Calculated properties

DFT-r2SCAN predicts that Mo2C in Pbcn (ζ-Fe2N-type structure, axes a < c < b, in tension along [001], other stresses relaxed) has a Mo-C bond length (most elongated bond of this type) under a tensile strain of 0% of 2.097 Å, a Mo-C bond length (most elongated bond of this type) under a tensile strain of 1% of 2.106 Å, a Mo-C bond length (most elongated bond of this type) under a tensile strain of 2.5% of 2.121 Å, a Mo-C bond length (most elongated bond of this type) under a tensile strain of 5% of 2.149 Å, a Mo-C bond length (most elongated bond of this type) under a tensile strain of 7.5% of 2.180 Å and a Mo-C bond length (most elongated bond of this type) under a tensile strain of 10% of 2.214 Å.